First-principles data

crystal, symmetry, theory, share of sunlight that a flat surface absorbs [%], plasmonic quality −ε1/ε2 at 633 nm, reflectance at 633 nm [%], transmittance of daylight through a film 10 nm thick [%], contrast of the reflectance between polarisations at 633 nm [points], ratio of the second-greatest to the greatest of the three principal plasma energies
CaNiZn2, No. 63, r2SCAN meta-GGA, 33, 0.67, 63, 34, 25, 0.87